Compound, Symmetry, System, Method, Remark, Result
NaZnCdGaO4, I-4, -, PBEsol, -, effective mass of electrons 0.21 m_e
trigonal HfRuI6, P-31m, +0.75% equibiaxial strain in (0001), HSE06+D3, without LO-TO splitting, highest phonon wavenumber at q = 0 (without LO–TO splitting) 208 cm-1
BaAlCuAs2, I-4m2, -, r²SCAN+SOC, -, cell volume per atom 22.1 Å³/atom
monoclinic Sc2AlGaN4, C2/m, -1.2% equibiaxial strain in (001), HSE06+BSE, -, n at 589 nm including e–h interaction 2.856